{"formula": "β-Si3N4(0001) with 6.0 NH2 and 6.0 NH per nm²", "case": "reaction N-H* + N-Mg(C5H5)* → (N)2Mg* + CpH (later ligand exchange; following N-H* + MgCp2 → N-Mg(C5H5)* + CpH; the grafted Mg is bonded to one N and two NH2 of the surface), 1.50 nm² cell", "xc": "r2SCAN+rVV10", "TS bond length of the new H-C bond [Å]": 1.20, "TS bond length of the scissile N-H bond [Å]": 1.70, "Mg-C distance at the transition state (a bond that the reaction breaks, shortest of 5) [Å]": 2.52, "Mg-C distance at the transition state (a bond that the reaction breaks, longest of 5) [Å]": 3.43, "lower bound on the magnitude of the TS imaginary frequency [cm-1]": 228}
{"formula": "hydroxylated α-Al2O3(0001), with 5.1 terminal OH and 5.1 bridging OH per nm²", "case": "reaction O-H* + InMe3 → O-InMe2* + CH4 (first ligand exchange), 1.37 nm² cell", "xc": "r2SCAN+rVV10", "TS bond length of the new H-C bond [Å]": 1.50, "TS bond length of the new In-O bond [Å]": 2.31, "TS bond length of the scissile O-H bond [Å]": 1.19, "TS bond length of the scissile In-C bond [Å]": 2.37, "lower bound on the magnitude of the TS imaginary frequency [cm-1]": 1054}